* BeGa2Te4 (space group I-4): r²SCAN theoretical band gap 1.25 eV